DFT results

[rVV10] GaSF in P3m1, trigonal: hole mass (harmonic mean over directions) = 1.751 m_e
[OFR2] InSbSSe₂ in P3m1, trigonal: hole mass (harmonic mean over directions) = 0.530 m_e, median energy of the optical transitions = 3.126 eV
[GGA-PBEsol] Ba₂ZnO₃ in Immm, orthorhombic, +2% uniaxial deformation along [100]: hole mass (harmonic mean over directions) = 1.426 m_e, energy relative to the unstrained cell = 1.751 meV/atom, uniaxial stress, positive in tension = 1.763 GPa
[vdW-DF-C09] Ge₃SeTe₂ in P3m1, trigonal (remark: doubtful): hole mass (harmonic mean over directions) = 0.097 m_e
[GGA-PBEsol] P2-NaCoO₂, shear strain of +1.5% between the [11̄00] and [0001] directions (remark: doubtful): hole mass (harmonic mean over directions) = 4.428 m_e
[GGA-PBEsol] monoclinic CaGe₂O₅, shear strain of +1.8% between the [100] and [010] directions: hole mass (harmonic mean over directions) = 2.599 m_e, energy relative to the unstrained cell = 0.535 meV/atom, shear stress = 0.877 GPa
[r²SCAN] A-type Y2O3 in P-3m1, -2% uniaxial strain along [11-20]: hole mass (harmonic mean over directions) = 0.945 m_e, energy relative to the unstrained cell = 1.555 meV/atom, uniaxial stress, positive in tension = -1.653 GPa
[PBEsol+D3(BJ)] cinnabar (HgS), at p = 0.5 GPa: hole mass (harmonic mean over directions) = 1.184 m_e